Q: What does PBEsol give for Ba4GaTaO8 (C2/m) (+3.6% uniaxial strain along [100]) (remark: doubtful)?
A: The electron effective mass m* is 1.72 m_e.

Q: What does SCAN give for Na2PbO2 (C2/c) (on the lattice of Ag2PbO2) (remark: doubtful)?
A: The electron effective mass m* is 0.91 m_e.

Q: What does LAK give for LaYAl2O6 (R32) (-1.5% biaxial strain in the (0001) plane, other dimensions held)?
A: The electron effective mass m* is 1.08 m_e.

Task: estimate the PBEsol result for Al5P2As3 (R3m).
Answer: electron effective mass m* 0.32 m_e

Task: estimate the r2SCAN result for AlB5N4P2 (P3m1).
Answer: electron effective mass m* 0.80 m_e

Q: What does r2SCAN give for ScIn2GaO6 (P-6m2)?
A: The electron effective mass m* is 0.27 m_e.

Task: estimate the PBEsol result for rutile SnO2 (P42/mnm) (+2% uniaxial strain along [100]).
Answer: electron effective mass m* 0.18 m_e
When unstrained SnO2 (P42/mnm) is measured, the electron mass is 0.3 m_e (density-of-states).

Q: What does PBEsol give for ScInAlN3 (Cm) (-3.6% biaxial strain in the (001) plane, other dimensions held)?
A: The electron effective mass m* is 0.47 m_e.

Task: estimate the r2SCAN result for ScGaAl2N4 (Cm) (-4.5% uniaxial strain along [010], other dimensions held).
Answer: electron effective mass m* 0.32 m_e

Task: estimate the GFN1-xTB (tight binding) result for WMoS4 (Cm) (-2.4% biaxial strain in the (100) plane) (remark: doubtful).
Answer: electron effective mass m* 0.90 m_e

Q: What does LDA give for Li2SnF6 (P-31m)?
A: The electron effective mass m* is 0.79 m_e.

Task: estimate the rVV10 result for a sheet of GeS (remark: doubtful: it relaxed to a cell whose proportions differ from the given one's by over 8%).
Answer: electron effective mass m* 0.30 m_e

Task: estimate the PBEsol result for HfSnGe4Si2O16 (C2/m) (+4.5% shear strain between [001] and [010]).
Answer: electron effective mass m* 0.31 m_e

Q: What does r2SCAN+D4 give for SrMgCl4 (Cmc2_1)?
A: The electron effective mass m* is 0.42 m_e.

Q: What does BLYP give for GeSiN2O (Cc) (-2% uniaxial strain along [010])?
A: The electron effective mass m* is 0.51 m_e.

Task: estimate the revTPSS result for spinel tin nitride.
Answer: electron effective mass m* 0.08 m_e

Q: What does LDA give for Ge3HfTi2O9 (P4mm)?
A: The electron effective mass m* is 1.11 m_e.

Q: What does PBE give for ScYO3 (R3c) (remark: doubtful)?
A: The electron effective mass m* is 2.10 m_e.

Q: What does LDA give for GeSi5N8 (Pm)?
A: The electron effective mass m* is 0.50 m_e.

Q: What does GFN1-xTB (tight binding) give for W4Se7S (Cm) (-3% biaxial strain in the (001) plane)?
A: The electron effective mass m* is 0.50 m_e.

Q: What does r2SCAN give for Cu3TaAs2I2 (Cmm2) (-1.5% biaxial strain in the (010) plane)?
A: The electron effective mass m* is 0.87 m_e.

Q: What does LDA give for a nanosheet of HfPtS2Se2 (+0.8% biaxial strain in its plane)?
A: The electron effective mass m* is 0.38 m_e.

Q: What does PBE+D3 give for In2SeS (Pmn2_1) (-1.6% biaxial strain in the (001) plane)?
A: The electron effective mass m* is 0.27 m_e.

Q: What does PBEsol give for K2CuSb (Cmcm) (+2% biaxial strain in the (001) plane)?
A: The electron effective mass m* is 0.39 m_e.